First-principles data

amorphous In-Ga oxide (In:Ga = 2:1), In atom (bonded to 6 O at 2.06 to 2.26 Å), defect-free, quenched sample 3 by HSE06 on r²SCAN geometries (remark: such values missed their lab check, which had only other elements; a learned potential made the glass) -> ¹¹⁵In C_Q -198 MHz
an extra Pt atom in amorphous Pd80Si20, relaxed from the largest voids, mean over sites by r2SCAN meta-GGA (remark: not checked against measurements; a learned potential made the glass) -> incorporation energy with respect to bulk Pt 0.43 eV
rutile GeO2, tantalum at the germanium position (TaGe), spin magnetic moments of 0 and 1 μB in charge states +1 and 0, respectively by DD-r²SCAN (remark: such values missed their lab check) -> emission FWHM at 0 K for hole capture in charge state 0 0.58 eV
single S atom on suspended monolayer h-BN with a tetravacancy formed by removing one N and its three nearest neighbours, its 6 edge atoms substituted by O, at the penetration transition state by r²SCAN+rVV10 (remark: a lower path may be missing) -> wavenumber of the guest's highest vibration in the harmonic approximation (sheet immobilised) 238 cm⁻¹, 2nd highest guest harmonic frequency in the rigid-sheet approximation 233 cm⁻¹, harmonic vibrational frequency of the guest, 3rd highest, sheet atoms fixed, negative = imaginary -113 cm⁻¹
bare Al(111), band of the bend of CH bonded to two C (mixed with the C-C stretch of CH bonded to two C; bend of CH bonded to two C and Ru; the 3rd highest in wavenumber of 6 such; one mode per cell) at the reacting site after the step RuCp2 → Ru(C5H5)* + C5H5*, 1.1 nm² cell by r²SCAN+rVV10 (remark: such values missed their lab check in r2SCAN+rVV10; the product may have lower forms) -> harm. freq. 1077 cm⁻¹
Y3Al5O12 garnet, boron at the aluminum position (BAl), Wyckoff position 24d, coordinated by 4 O at an average distance of 1.77 Å by HSE06 hybrid DFT -> structural relaxation energy after a defect of charge +1 captures an electron 1.66 eV, mean phonon energy Eph for capture of an electron by the +1 charge state 61 meV, lower limit of the Huang-Rhys parameter for electron capture at q = +1 27.4, classical electron capture barrier ΔEb (initial charge +1) 1.88 eV
interstitial Ag in amorphous InGaZnO4, q = +1, EF = Eg/2 above the VBM, average of the lowest-energy sites of all cells by r2SCAN meta-GGA (remark: not checked against measurements; a learned potential made the glass) -> incorporation energy with respect to bulk Ag 0.08 eV, solution energy relative to a free Ag atom -2.79 eV
zinc oxide (ZnO), tellurium at the oxygen position (TeO), spin magnetic moments of 0 and 1 μB in charge states +2 and +1, respectively by HSE06 hybrid DFT (remark: a lower electronic state was found; one vibration describes it poorly; from an extrapolated curve; such values missed their lab check) -> mean number of phonons emitted (Huang–Rhys factor) on relaxing in charge state +1 from the charge +2 geometry 62
CoCl2(10-14) with an extra CoCl2 formula unit, reaction Co(CH3CN)* + CH3CN(g) → Co(CH3CN)2* at the added Co atom (originally bonded to 4 Cl), 1.49 nm² slab cell by rev-vdW-DF2//r²SCAN+rVV10 (remark: not checked against measurements) -> ΔE of ligand uptake -0.55 eV
amorphous HfO2/amorphous SiO2 heterostructure, O atom (bonded to 3 Hf at 2.01 to 2.14 Å; 2.9 Å from the defect's centre; 2.4 Å into the amorphous HfO2 from the interface) at an O vacancy with added 2 H (charge 0; 0.6 Å into the amorphous HfO2 from the interface) in a stack by r²SCAN ΔSCF on HSE06 geometries (remark: atoms' shifts narrowly missed their lab check; one small model of the interface; includes a wider rearrangement of the stack) -> O 1s core-electron binding energy shift (ΔCEBE), zeroed at the interior average of the amorphous HfO2 film without the defect -0.01 eV
amorphous In2O3, In atom (bonded to 6 O; 2.68 Å from the defect) at interstitial H (charge +1; as a hydroxyl; nearest metals In at 2.7 Å, In at 2.7 Å, In at 2.7 Å, In at 3.2 Å and In at 3.8 Å) by r2SCAN meta-GGA (remark: not checked against measurements; a learned potential made the glass; the structure isn't a minimum in HSE06; without the cell's charged background, about 0.2 eV higher per unit of positive charge; with the core hole its sign may differ) -> In 1s BE shift (initial state only) vs. mean In BE of the defect-free film 0.05 eV, initial-state chemical shift of the In 1s XPS binding energy from the same atom's defect-free value 0.44 eV
ferroelectric orthorhombic HfO2, yttrium–aluminum defect pair (YHf–AlHf), charge -1, spin 1/2, about C1 symmetry, nucleus: O with 2 Hf at 2.05 to 2.09 Å and 1 Y at 2.13 Å, 2.93 Å from the atom with the most spin by PBEsol on HSE06 geometries (remark: this charge is never the stable one; the electron may be partly the host's own) -> isotropic part of the ¹⁷O hyperfine tensor -2.67 MHz, ¹⁷O dipolar hyperfine coupling T (A∥ = a_iso + 2T) -4.87 MHz, site spin magnetisation (Voronoi-cell integration) 0.030 electrons